Simulation summary

oxidation of the Si–H bond in SiF$_3$-H by H$_2$O$_2$ in aqueous solution, 3 further explicit waters, etchant at 1 mol/L, multistep oxidation | LC-ωPBE-D3(BJ)/SMD//B3LYP-D4 (remark: this method missed its lab check; no saddle was found, so a constrained structure stands in for it; in ωB97M-V/SMD it lies below a neighboring minimum, so is no barrier from that side) | Gibbs free energy difference ΔG at 25 °C of transition state 1 (Si-O formation accompanied by H transfer) with respect to the sum of the isolated reactants: 28.2 kJ mol⁻¹